crystal	system	functional	remark	ΔE‡ (from the adsorbed state) [eV]	TS energy vs. separated reactants [eV]	energy barrier of the reverse surface reaction, from adsorbed products [eV]	maximum uphill energy along the full pathway through desorption, from any state to any later one [eV]
Cl-covered Si(110)	reaction H(g) + Cl* → HCl(g) (abstraction by a radical) at a surface Si atom, 1.25 nm² cell	HSE06-D3(BJ)//r2SCAN+rVV10 with a ωB97M-V cluster correction	r2SCAN+rVV10 missed its lab check on barriers; includes the strain of a crowded layer	0.44	0.47	1.51	0.47